ordered Rb<sub>1.5</sub>K<sub>0.5</sub>BeF<sub>4</sub> (space group P-3m1, no. 164); HSE06; calculated minimum direct band gap: 8.72 eV; calculated electronic band gap E<sub>g</sub> with SOC included: 8.70 eV